Simulation summary

Task: estimate the N12 result for a neutral vacant I site in ZrCl2I2 (space group P2/c) (30-atom supercell, elemental reference states) (remark: doubtful: it includes the strain energy of another functional's geometry).
Answer: formation energy 1.63 eV

Q: What does r²SCAN give for a neutral C interstitial in Pt6ZnSb (space group P4/mmm) (32-atom supercell, elemental reference states)?
A: The formation energy is 2.49 eV.

Q: What does PET-OMat-S (machine-learned potential) give for a neutral vacant Cu site (next to 8 Pd) in Pd6Cu5Ge (space group Immm) (24-atom supercell, elemental reference states)?
A: The formation energy is 0.74 eV.

Q: What does GAM give for neutral interstitial Y in Y4FeGa12 (space group Im-3m) (34-atom supercell, elemental reference states) (remark: doubtful: it includes the strain energy of another functional's geometry)?
A: The formation energy is 4.74 eV.

Q: What does PBEsol give for a neutral O interstitial in Sr2PdAg (space group P2_1/m) (32-atom supercell, elemental reference states)?
A: The formation energy is -3.86 eV.

Q: What does r2SCAN+SOC give for a neutral vacant Hf site (site 1 of 2) in Hf4Ta2Al3C3 (space group C2/c) (24-atom supercell, elemental reference states) (remark: doubtful: it includes the strain energy of another functional's geometry)?
A: The formation energy is 4.93 eV.

Task: estimate the r²SCAN result for a neutral vacant Fe site in Fe3Al2Si (space group P6_3/mmc) (36-atom supercell, elemental reference states) (remark: doubtful).
Answer: formation energy 1.57 eV

Task: estimate the r²SCAN result for a neutral Cu interstitial in RaGa2SiSe6 (space group P1) (30-atom cell, from the pure elements).
Answer: formation energy 2.19 eV

Task: estimate the LDA result for a neutral vacant Te site (site 4 of 7) in HfZr3SeTe7 (space group Pm) (24-atom supercell, elemental reference states) (remark: doubtful: it includes the strain energy of another functional's geometry).
Answer: formation energy 3.20 eV

Q: What does vdW-DF3-opt1 give for a neutral vacant Au site (site 2 of 7) in SrPtAu11 (space group P-1) (26-atom supercell, elemental reference states) (remark: doubtful: it includes the strain energy of another functional's geometry)?
A: The formation energy is 0.98 eV.

Task: estimate the SevenNet-l3i5 (machine-learned potential) result for neutral Al on the Ga site in CoGa2Al6 (space group P31m) (54-atom supercell, elemental reference states).
Answer: formation energy 0.23 eV

Q: What does r²SCAN give for a neutral vacant Ga site (2-fold site) in CrGa3 (space group P4_2/mnm) (Ga-rich limit, 32-atom supercell) (remark: doubtful)?
A: The formation energy is 1.91 eV.